{"formula": "NiB", "sg": "Pnma, No. 62", "xc": "DFT-r2SCAN", "lowest optical phonon frequency at Γ (imaginary shown as negative) [cm-1]": 174.8}
{"formula": "In4AlN5", "sg": "I-4m2", "xc": "B3LYP", "theoretical lowest direct band-gap energy E_dir [eV]": 1.468}
{"formula": "MoVAl6", "sg": "P4/mmm, No. 123", "xc": "PET-MAD-S 1.6 (machine-learned potential)", "G_Hill [GPa]": 92.18, "E_VRH [GPa]": 223.3, "stiffness matrix element C11 [GPa]": 216.8, "stiffness matrix element C12 [GPa]": 129.6, "stiffness matrix element C13 [GPa]": 48.48, "stiffness matrix element C33 [GPa]": 273.2}
{"formula": "Ta3NbRh4In2", "sg": "Amm2, No. 38", "case": "(010) biaxial strain, ε = +1.6%", "xc": "rev-vdW-DF2", "theoretical band-gap energy [eV]": 0.0}